- hexagonal PtSi in P6$_{3}$/mmc, #194: revPBE (remark: doubtful: it includes the strain energy of another functional's geometry) ΔE (vs. Pnma phase) 90.13 meV/atom